Compound	Space group	Case	Method	Result
Hf3NbTi2C6	C2/m	-0.5% biaxial strain in the (001) plane	PBE	longest Ti bond length in the first coordination shell 2.234 Å; perpendicular strain ε⊥ along the (001) normal 0.267 %
TiSi2O6	C222, #21	-	PBE	longest Ti bond length in the first coordination shell 1.814 Å
TiSn3O8	Immm, #71	-4.5% [100] uniaxial strain	PBE	longest Ti bond length in the first coordination shell 2.049 Å; ⟨ε⊥⟩ 1.628 %
Hf2ZrTiN4	P2/m, #10	-1.5% (001) biaxial strain	PBEsol	longest Ti bond length in the first coordination shell 2.191 Å; perpendicular strain ε⊥ along the (001) normal 1.290 %
HfNb2TiC4	C2/m, #12	-0.5% (100) biaxial strain	r2SCAN	longest Ti bond length in the first coordination shell 2.221 Å; perpendicular strain ε⊥ along the (100) normal 0.299 %
ordered Zr0.5Ti0.5Si	Pmn2_1, #31	-	r2SCAN	longest Ti bond length in the first coordination shell 2.771 Å
Sr4ZrTi3O12	Pmmm, #47	-	PBEsol	longest Ti bond length in the first coordination shell 1.989 Å
ordered TiGe0.5Si1.5	C2, #5	-4.5% (001) biaxial strain	PBEsol	longest Ti bond length in the first coordination shell 2.676 Å; perpendicular strain ε⊥ along the (001) normal 1.398 %